First-principles data

1. ferroelectric LiNbO3 in R3c, Ta in an interstitial position: DFT-HSE06 (remark: a lower state may be missing; an unsure finite-size correction; a charge may not be stable; the guest may have taken a host atom's site; this method missed its lab check on levels) zero phonon line (hole capture at charge +4) 4.19 eV, relaxation energy (hole capture at charge +4) 0.72 eV, mean phonon energy (hole capture at charge +4) 93 meV, lower bound on the Huang Rhys factor (hole capture at charge +4) 7.8, classical barrier to nonradiative capture (hole capture at charge +4) 4.17 eV, emission peak if radiative (hole capture at charge +4) 3.47 eV
2. YAG (Y3Al5O12) in Ia-3d, La on Al's site, on the 16a site with 6 O neighbours at a mean 1.92 Å: r²SCAN with HSE06 band edges + a polaron self-interaction correction zero phonon line (electron capture at charge +1) 5.30 eV, relaxation energy (electron capture at charge +1) 1.44 eV, mean phonon energy (electron capture at charge +1) 64 meV, lower bound on the Huang Rhys factor (electron capture at charge +1) 22.5, classical barrier to nonradiative capture (electron capture at charge +1) 2.59 eV, emission width at 300 K (electron capture at charge +1) 0.78 eV
3. anatase TiO2 in I41/amd, Ru in an interstitial position: r²SCAN with HSE06 band edges (remark: a lower state may be missing; an unsure finite-size correction; the guest may have taken a host atom's site) zero phonon line (electron capture at charge +5) 1.96 eV, relaxation energy (electron capture at charge +5) 0.76 eV, mean phonon energy (electron capture at charge +5) 72 meV, lower bound on the Huang Rhys factor (electron capture at charge +5) 10.6, classical barrier to nonradiative capture (electron capture at charge +5) 0.47 eV, emission width at 300 K (electron capture at charge +5) 0.59 eV
4. ZrO2 in P42/nmc, Rh on Zr's site: r²SCAN with HSE06 band edges zero phonon line (electron capture at charge 0) 2.96 eV, relaxation energy (electron capture at charge 0) 0.86 eV, mean phonon energy (electron capture at charge 0) 76 meV, lower bound on the Huang Rhys factor (electron capture at charge 0) 11.3, classical barrier to nonradiative capture (electron capture at charge 0) 1.28 eV, emission width at 300 K (electron capture at charge 0) 0.64 eV
5. 3C-SiC in F-43m, Cr in an interstitial position: r²SCAN with HSE06 band edges (remark: a lower state may be missing) zero phonon line (electron capture at charge +2) 1.37 eV, relaxation energy (electron capture at charge +2) 0.30 eV, mean phonon energy (electron capture at charge +2) 90 meV, lower bound on the Huang Rhys factor (electron capture at charge +2) 3.3, classical barrier to nonradiative capture (electron capture at charge +2) 0.97 eV, emission width at 300 K (electron capture at charge +2) 0.40 eV
6. 2H-MoS2 in P63/mmc, Ge dopant on a Mo site: r²SCAN+rVV10 with HSE06 band edges zero phonon line (hole capture at charge -2) 0.86 eV, relaxation energy (hole capture at charge -2) 0.03 eV, emission width at 300 K (hole capture at charge -2) 0.09 eV
7. cubic SrTiO3 in Pm-3m, interstitial Cu: DFT-HSE06 (remark: a lower state may be missing; this method missed its lab check on levels) zero phonon line (electron capture at charge +3) 2.36 eV, relaxation energy (electron capture at charge +3) 1.12 eV, mean phonon energy (electron capture at charge +3) 81 meV, lower bound on the Huang Rhys factor (electron capture at charge +3) 13.9, classical barrier to nonradiative capture (electron capture at charge +3) 0.34 eV, emission peak if radiative (electron capture at charge +3) 1.24 eV
8. Cu2O in Pn-3m, Mn on Cu's site: DFT-HSE06 (remark: this method missed its lab check on levels) zero phonon line (hole capture at charge 0) 1.35 eV, relaxation energy (hole capture at charge 0) 0.11 eV, mean phonon energy (hole capture at charge 0) 40 meV, lower bound on the Huang Rhys factor (hole capture at charge 0) 2.7, classical barrier to nonradiative capture (hole capture at charge 0) 3.64 eV, emission peak if radiative (hole capture at charge 0) 1.25 eV
9. α-quartz SiO2 in P3221, Cd on Si's site: r²SCAN with HSE06 band edges + a polaron self-interaction correction (remark: an unsure finite-size correction) zero phonon line (electron capture at charge -1) 3.50 eV, relaxation energy (electron capture at charge -1) 1.54 eV, mean phonon energy (electron capture at charge -1) 81 meV, classical barrier to nonradiative capture (electron capture at charge -1) 0.63 eV, emission width at 300 K (electron capture at charge -1) 0.87 eV
10. ordered Ge0.25Si0.75 in P-4m2, Rh dopant on a Si site, an ordered alloy, on the 1c site with 4 Si neighbours at a mean 2.36 Å: r²SCAN with HSE06 band edges (remark: this method missed its lab check on levels) zero phonon line (hole capture at charge 0) 0.50 eV
11. ordered Sc0.125Al0.875N in Cm, As dopant on an Al site, an ordered alloy, on the 2a site with 4 N neighbours at a mean 1.91 Å: r²SCAN with HSE06 band edges zero phonon line (hole capture at charge 0) 2.78 eV, relaxation energy (hole capture at charge 0) 0.78 eV, mean phonon energy (hole capture at charge 0) 69 meV, lower bound on the Huang Rhys factor (hole capture at charge 0) 11.3, classical barrier to nonradiative capture (hole capture at charge 0) 1.29 eV, emission width at 300 K (hole capture at charge 0) 0.58 eV
12. beta-Ga2O3 in C2/m, Cr dopant on a Ga site, on the 4i site with 6 O neighbours at a mean 2.00 Å: DFT-HSE06 (remark: this method missed its lab check on levels) zero phonon line (electron capture at charge +1) 3.01 eV, relaxation energy (electron capture at charge +1) 0.98 eV, mean phonon energy (electron capture at charge +1) 86 meV, lower bound on the Huang Rhys factor (electron capture at charge +1) 11.5, classical barrier to nonradiative capture (electron capture at charge +1) 1.04 eV, emission peak if radiative (electron capture at charge +1) 2.02 eV
13. MgO in Fm-3m, Ti on Mg's site: DD-RSH-CAM (remark: this method missed its lab check on levels) zero phonon line (electron capture at charge +2) 4.49 eV, relaxation energy (electron capture at charge +2) 1.47 eV, mean phonon energy (electron capture at charge +2) 84 meV, lower bound on the Huang Rhys factor (electron capture at charge +2) 17.5, classical barrier to nonradiative capture (electron capture at charge +2) 1.55 eV, emission peak if radiative (electron capture at charge +2) 3.02 eV
14. zircon (ZrSiO4), Na in an interstitial position: r²SCAN with HSE06 band edges (remark: a lower state may be missing) zero phonon line (hole capture at charge 0) 5.61 eV, relaxation energy (hole capture at charge 0) 0.56 eV, mean phonon energy (hole capture at charge 0) 95 meV, lower bound on the Huang Rhys factor (hole capture at charge 0) 5.9, classical barrier to nonradiative capture (hole capture at charge 0) 11.34 eV, emission width at 300 K (hole capture at charge 0) 0.56 eV
15. HfZrO4 in P21, interstitial Si, an ordered alloy: r²SCAN with HSE06 band edges (remark: a lower state may be missing) zero phonon line (hole capture at charge +2) 3.49 eV, relaxation energy (hole capture at charge +2) 1.72 eV, emission width at 300 K (hole capture at charge +2) 0.85 eV
16. GeAsSe in Pnna, Ni in an interstitial position: DFT-HSE06 (remark: a lower state may be missing; this method missed its lab check on levels) zero phonon line (hole capture at charge 0) 1.49 eV, relaxation energy (hole capture at charge 0) 1.04 eV
17. rhombohedral YOF in R-3m, Mo on Y's site: DD-RSH-CAM zero phonon line (electron capture at charge +2) 4.90 eV, relaxation energy (electron capture at charge +2) 1.43 eV, mean phonon energy (electron capture at charge +2) 82 meV, lower bound on the Huang Rhys factor (electron capture at charge +2) 17.4, classical barrier to nonradiative capture (electron capture at charge +2) 2.10 eV, emission peak if radiative (electron capture at charge +2) 3.47 eV
18. B-Ta2O5 in C2/c, Cl dopant on an O site, on the 4e site with 2 Ta neighbours at a mean 1.91 Å: DFT-HSE06 (remark: this method missed its lab check on levels) zero phonon line (hole capture at charge 0) 4.54 eV, relaxation energy (hole capture at charge 0) 0.66 eV, mean phonon energy (hole capture at charge 0) 80 meV, lower bound on the Huang Rhys factor (hole capture at charge 0) 8.2, classical barrier to nonradiative capture (hole capture at charge 0) 5.71 eV, emission peak if radiative (hole capture at charge 0) 3.88 eV
19. 2H-WSe2, Au dopant on a W site: r²SCAN+rVV10 with HSE06 band edges zero phonon line (hole capture at charge -1) 0.89 eV, relaxation energy (hole capture at charge -1) 0.06 eV, emission width at 300 K (hole capture at charge -1) 0.13 eV
20. diamond-cubic Ge in Fd-3m, interstitial Zn: DFT-HSE06 (remark: an unsure finite-size correction; a lower state may be missing; this method missed its lab check on levels) zero phonon line (hole capture at charge 0) 0.47 eV, relaxation energy (hole capture at charge 0) 0.05 eV, emission peak if radiative (hole capture at charge 0) 0.43 eV, emission width at 300 K (hole capture at charge 0) 0.12 eV
21. h-BN in P63/mmc, Si on N's site: DFT-HSE06 (remark: not checked against measurements) zero phonon line (electron capture at charge 0) 2.56 eV, relaxation energy (electron capture at charge 0) 0.64 eV, mean phonon energy (electron capture at charge 0) 99 meV, lower bound on the Huang Rhys factor (electron capture at charge 0) 6.5, classical barrier to nonradiative capture (electron capture at charge 0) 1.43 eV, emission peak if radiative (electron capture at charge 0) 1.92 eV
22. Al7BN8 in Cm, Be dopant on a B site, an ordered alloy: r²SCAN with HSE06 band edges + a polaron self-interaction correction (remark: this method missed its lab check on levels) zero phonon line (electron capture at charge 0) 4.02 eV, relaxation energy (electron capture at charge 0) 1.05 eV, mean phonon energy (electron capture at charge 0) 69 meV, lower bound on the Huang Rhys factor (electron capture at charge 0) 15.1, classical barrier to nonradiative capture (electron capture at charge 0) 2.12 eV, emission width at 300 K (electron capture at charge 0) 0.68 eV
23. zinc-blende CdS, Mo dopant on a Cd site: DFT-HSE06 zero phonon line (hole capture at charge +1) 1.33 eV, relaxation energy (hole capture at charge +1) 0.59 eV, mean phonon energy (hole capture at charge +1) 33 meV, lower bound on the Huang Rhys factor (hole capture at charge +1) 17.5, classical barrier to nonradiative capture (hole capture at charge +1) 0.24 eV, emission peak if radiative (hole capture at charge +1) 0.74 eV
24. alpha-Si3N4, Ca dopant on a Si site, on the 6c site with 4 N neighbours at a mean 1.74 Å: DFT-HSE06 (remark: a charge may not be stable) zero phonon line (electron capture at charge -1) 3.43 eV, relaxation energy (electron capture at charge -1) 0.98 eV, mean phonon energy (electron capture at charge -1) 91 meV, lower bound on the Huang Rhys factor (electron capture at charge -1) 10.8, classical barrier to nonradiative capture (electron capture at charge -1) 1.52 eV, emission peak if radiative (electron capture at charge -1) 2.44 eV